* H2_ad → 2 H_ad on Ru(0001) with a preadsorbed H layer of 7.9 atoms nm⁻², 1.02 nm² cell: rev-vdW-DF2 H–H distance at the transition state (breaking bond) 1.21 Å, imaginary frequency of the transition state (magnitude, rigid slab) 779 1/cm, total net Bader charge of the adsorbed species in the TS geometry -0.12 e, ZPE correction to the forward barrier -0.09 eV
* H2* dissociation into 2 H* on the Ni/Si-terminated NiSi(111) surface: rev-vdW-DF2 H–H distance at the transition state (breaking bond) 0.88 Å, imaginary frequency of the transition state (magnitude, rigid slab) 225 1/cm, total net Bader charge of the adsorbed species in the TS geometry -0.18 e, ZPE correction to the forward barrier 0.01 eV
* the reaction H2* → 2 H* on Al-terminated θ-CuAl2(001): rev-vdW-DF2 H–H distance at the transition state (breaking bond) 1.10 Å, imaginary frequency of the transition state (magnitude, rigid slab) 1135 1/cm, total net Bader charge of the adsorbed species in the TS geometry -0.93 e, ZPE correction to the forward barrier -0.05 eV
* H2(ads) → 2 H(ads) on Ir(111) with 9.7 preadsorbed O atoms per nm², 1.03 nm² cell: rev-vdW-DF2 (remark: the barrier may be too high, as the path starts above the reactants' lowest state; a stray imaginary mode, so a lower structure may lie near; the layer rearranges into a higher form than its reference, and a lower one may exist; the search may have missed a lower arrangement of the layer; DFT didn't follow the whole path) H–H distance at the transition state (breaking bond) 0.76 Å, imaginary frequency of the transition state (magnitude, rigid slab) 179 1/cm, total net Bader charge of the adsorbed species in the TS geometry 0.04 e, ZPE correction to the forward barrier -0.01 eV
* the reaction H2* → 2 H* on Mo(110) precovered with 12.5 CO per nm², 1.12 nm² cell: rev-vdW-DF2 H–H distance at the transition state (breaking bond) 1.11 Å, imaginary frequency of the transition state (magnitude, rigid slab) 663 1/cm, total net Bader charge of the adsorbed species in the TS geometry -0.30 e, ZPE correction to the forward barrier 0.02 eV
* the reaction H2* → 2 H* on Rh(111) precovered with 2.5 (EtCp) per nm², 1.57 nm² cell: rev-vdW-DF2 H–H distance at the transition state (breaking bond) 1.02 Å, imaginary frequency of the transition state (magnitude, rigid slab) 151 1/cm, total net Bader charge of the adsorbed species in the TS geometry -0.04 e, ZPE correction to the forward barrier -0.01 eV